Calculated properties

LAK on r²SCAN geometries gives a Zn atom (bonded to 4 O; 3.06 Å from the defect) at interstitial H (charge +1; as a hydroxyl; nearest metals Zn at 2.4 Å, Zn at 2.6 Å, Zn at 3.1 Å, Ga at 3.1 Å and Zn at 3.1 Å) in amorphous GaZnO_x (Ga/Zn = 1/5) (remark: such values missed their lab check; a learned potential made the glass) a C_Q(⁶⁷Zn) of 15.9 MHz.